Simulation summary

crystal & space group & case & lab value & functional & remark & result \\
\hline
In2AlSb3 & #164 & - & - & LDA (VWN) & - & D(E) averaged from about 0.2 eV below to about 0.2 eV above EF 0.582 states/eV per atom \\
MnFeGaAs & P21 & +1.5% biaxial strain in the (010) plane & - & LDA & - & D(E) averaged from about 0.2 eV below to about 0.2 eV above EF 0.672 states/eV per atom; degree of spin polarisation around EF -57.83 %; maximum spin magnetic moment on a single atom 2.126 μ_B; strain-induced change in total energy 5.184 meV atom⁻¹; mean in-plane stress (negative in compression) 4.177 GPa \\
SrCaRu2O6 & Imm2 & -1.5% uniaxial strain along [100] & - & r2SCAN & - & D(E) averaged from about 0.2 eV below to about 0.2 eV above EF 0.283 states/eV per atom; degree of spin polarisation around EF -99.84 %; maximum spin magnetic moment on a single atom 1.436 μ_B; strain-induced change in total energy 1.865 meV atom⁻¹; axial stress under uniaxial loading (tensile positive) -3.133 GPa \\
AgZrS2 & #160 & - & - & PBE & - & D(E) averaged from about 0.2 eV below to about 0.2 eV above EF 0.418 states/eV per atom; average band velocity magnitude at EF 4.555 10⁵ m/s \\
ZnZr2 & #139 & - & - & PW91 & - & D(E) averaged from about 0.2 eV below to about 0.2 eV above EF 1.060 states/eV per atom; average band velocity magnitude at EF 2.906 10⁵ m/s \\
Ta5SbAs3 & #8 & +2% biaxial strain in the (001) plane, other dimensions held & - & r2SCAN & - & D(E) averaged from about 0.2 eV below to about 0.2 eV above EF 0.350 states/eV per atom \\
VSnS4 & #164 & +2% uniaxial strain along [1-100], other dimensions held & - & LDA & - & D(E) averaged from about 0.2 eV below to about 0.2 eV above EF 0.361 states/eV per atom; degree of spin polarisation around EF 81.81 %; maximum spin magnetic moment on a single atom 1.301 μ_B; strain-induced change in total energy 3.656 meV atom⁻¹; axial stress under uniaxial loading (tensile positive) 2.748 GPa \\
Ge2SbGaTe5 & #156 & +1.5% biaxial strain in the (0001) plane & - & LDA+SOC & doubtful & D(E) averaged from about 0.2 eV below to about 0.2 eV above EF 0.286 states/eV per atom \\
TaWCSi & #12 & +2.4% biaxial strain in the (001) plane, other dimensions held & - & SCAN & - & D(E) averaged from about 0.2 eV below to about 0.2 eV above EF 0.356 states/eV per atom; strain-induced change in total energy 27.11 meV atom⁻¹; mean in-plane stress (negative in compression) 13.51 GPa \\
Co3Pd & #25 & - & - & r2SCAN & - & D(E) averaged from about 0.2 eV below to about 0.2 eV above EF 0.661 states/eV per atom; average band velocity magnitude at EF 3.662 10⁵ m/s; degree of spin polarisation around EF -63.34 %; maximum spin magnetic moment on a single atom 2.006 μ_B \\
Nb & #229 & - & shear modulus 37.7 GPa, Young's modulus 110 GPa (polycrystal, 293 K, cast niobium), C11 240.2 GPa (bcc, single crystal, 298 K), C12 132 GPa (single crystal, 298 K) & PW91 & - & D(E) averaged from about 0.2 eV below to about 0.2 eV above EF 1.549 states/eV per atom; average band velocity magnitude at EF 5.502 10⁵ m/s; VRH shear modulus G 22.11 GPa; VRH-averaged elastic modulus E 63.66 GPa; elastic modulus C11 248.5 GPa; elastic modulus C12 139.0 GPa \\
WSi2C3 & #44 & - & - & PBE & - & D(E) averaged from about 0.2 eV below to about 0.2 eV above EF 0.473 states/eV per atom \\
FeTaSe4 & - & isolated sheet & - & r2SCAN & - & D(E) averaged from about 0.2 eV below to about 0.2 eV above EF 0.243 states/eV per atom \\
SnReSe4 & #187 & +1.2% shear strain between [11-20] and [1-100] & - & r2SCAN+rVV10 & - & D(E) averaged from about 0.2 eV below to about 0.2 eV above EF 0.451 states/eV per atom \\
ordered Ta0.5Nb0.5N & #12 & -1.6% uniaxial strain along [100] & - & r2SCAN & - & D(E) averaged from about 0.2 eV below to about 0.2 eV above EF 0.308 states/eV per atom; strain-induced change in total energy 2.686 meV atom⁻¹; axial stress under uniaxial loading (tensile positive) -4.897 GPa \\
Ta2Nb2WC5 & R-3m & -1% biaxial strain in the (0001) plane & - & r2SCAN & doubtful: the k-mesh, or the interpolation on it, may be too coarse & D(E) averaged from about 0.2 eV below to about 0.2 eV above EF 0.355 states/eV per atom \\
SbGaP2 & #156 & at 6 GPa & - & r2SCAN & - & D(E) averaged from about 0.2 eV below to about 0.2 eV above EF 0.192 states/eV per atom; average band velocity magnitude at EF 5.420 10⁵ m/s \\
ordered CdSe0.5Te0.5 & #166 & - & - & SCAN & - & D(E) averaged from about 0.2 eV below to about 0.2 eV above EF 0.273 states/eV per atom; average band velocity magnitude at EF 4.224 10⁵ m/s \\
NiZn & #166 & - & - & PBEsol & - & D(E) averaged from about 0.2 eV below to about 0.2 eV above EF 0.725 states/eV per atom; average band velocity magnitude at EF 4.347 10⁵ m/s; structural energy difference relative to the P4/mmm form 120.8 meV atom⁻¹ \\
HfN & #186 & at 5 GPa & - & r2SCAN & - & D(E) averaged from about 0.2 eV below to about 0.2 eV above EF 0.632 states/eV per atom \\
TiZrPTe2 & - & isolated sheet & - & PW91 & - & D(E) averaged from about 0.2 eV below to about 0.2 eV above EF 0.465 states/eV per atom \\
Sn3SiGe4 & P-43m & +1.6% biaxial strain in the (001) plane & - & rev-vdW-DF2 & - & D(E) averaged from about 0.2 eV below to about 0.2 eV above EF 0.053 states/eV per atom; strain-induced change in total energy 3.642 meV atom⁻¹; mean in-plane stress (negative in compression) 1.301 GPa \\
Cs2LiAsBr6 & #123 & - & - & revPBE+D3(BJ) & - & D(E) averaged from about 0.2 eV below to about 0.2 eV above EF 0.245 states/eV per atom \\
LiBe2CdGe & #129 & - & - & PBE & doubtful & D(E) averaged from about 0.2 eV below to about 0.2 eV above EF 0.363 states/eV per atom \\